r2SCAN with HSE06 band edges predicts that a missing Sr atom in melilite-type ZnSr2Si2O7 (remark: further charges may be stable) has an E(-/2-) - E_VBM of 1.96 eV and an E_CBM - E(-/2-) of 3.85 eV. r2SCAN+rVV10 with HSE06 band edges predicts that Zr substituting for La in La2S3 (Pnma) (4c position, (x, y, z) = (0.26, 0.25, 0.96), growth chemical potentials minimizing the defect's E_form) has a defect formation energy E^f for a mid-gap Fermi level of -0.33 eV. r2SCAN meta-GGA gives the (110) surface plane of NbO (Pm-3m) (terminated by a half-occupied layer of Nb2O2 over NbO) a surface energy per unit area of 2.25 J m⁻². r2SCAN with HSE06 band edges gives Si substituting for N in Sr2CN2Cl2 (C2/m) (remark: further charges may be stable) a zero-phonon line energy E_ZPL for capture of an electron by the defect with charge 0 of 2.05 eV, a dFC (electron capture, initial charge state 0) of 0.73 eV, an average phonon energy ⟨ħω⟩ for electron trapping at a defect of charge 0 of 71 meV, a classical nonradiative multiphonon (NMP) barrier for electron capture in charge state 0 of 0.59 eV, a free-to-bound emission peak (radiative electron capture, initial q = 0) of 1.32 eV and a spectral width of the emission at room temperature (e⁻ capture, initial q = 0) of 0.57 eV. r2SCAN+rVV10 with HSE06 band edges predicts that a missing S atom in Cd2HgS3 (Cc) (4a site (0.37, 0.42, 0.12), most favorable growth conditions for the defect) (remark: further charges may be stable) has a defect formation energy of the +2 charge state for EF at the valence band edge of -0.20 eV and a defect formation energy of the 0 charge state for EF at the valence band edge of 1.46 eV. r2SCAN+rVV10 predicts that Ca2O2Cl2 (C2/m) has a vertical distance between the top and bottom atoms of a layer of 5.74 Å, a bulk interlayer spacing of 8.53 Å and a shortest interatomic distance between layers of 3.63 Å. HSE06 hybrid DFT gives a statistically disordered mixed crystal of (SbxRh1−x)2Te3 (x = 0.875) (R-3m) a calculated band gap Eg of 0.46 eV. HSE06 hybrid DFT gives an oxygen–titanium divacancy in anatase TiO2 a total magnetization for charge state q = -2 of 0 μ_B. r2SCAN meta-GGA predicts that the (001) surface plane of Rh2SrP2 (I4/mmm) (terminated by Sr over P and, on the other side, terminated by P over 2 Rh) has an average surface formation energy of 0.84 J m⁻² and a mean direction-averaged surface stress (tensile positive) of 0.6 N/m. r2SCAN with HSE06 band edges predicts that O substituting for F in PdZnF6 (R-3) (optimal growth conditions for forming the defect) (remark: further charges may be stable) has a defect formation energy E^f for a mid-gap Fermi level of 2.27 eV. r2SCAN with HSE06 band edges gives F substituting for O in ZnYPO (R-3m) (optimal growth conditions for forming the defect) a defect formation energy E^f for a mid-gap Fermi level of 0.68 eV. r2SCAN with HSE06 band edges gives a missing O atom in pyrochlore Hf2La2O7 (48f site at (0.42, 0.12, 0.12)) (remark: further charges may be stable) an E(2+/+) - E_VBM of 3.69 eV, an E_CBM - E(2+/+) of 2.29 eV, an E(+/0) - E_VBM of 4.41 eV and a donor ionization energy (+/0) of 1.58 eV.